Simulation summary

compound & system & method & remark & nuclear quadrupole coupling constant C_Q of ⁶⁷Zn [MHz] & EFG tensor asymmetry \\
\hline
low-density amorphous InGaZnO4 (5.24 g/cm³) & Zn atom (bonded to 4 O; 3.74 Å from the defect) at interstitial H (charge -1; as a hydroxyl; nearest metals Ga at 2.4 Å, Zn at 2.5 Å, Ga at 3.1 Å, Ga at 3.6 Å and Zn at 3.6 Å) & r2SCAN & such values missed their lab check; a learned potential made the glass; it may ionize in a larger cell; metals trap two of the electrons, and in HSE06 such forms are almost never as stable as charge +1; includes a lasting rearrangement of the glass & 33.7 & 0.56 \\